[r2SCAN0] lead molybdenum oxide (#141): computed smallest direct band-gap energy Eg,dir = 5.05 eV, computed band-gap energy (incl. SOC) = 4.82 eV, ρ = 5.99 g/cc, ΔE vs. competing phases = 41 meV per atom [observed: PbMoO4 (scheelite, I41/a): density 6.92 g/cm³]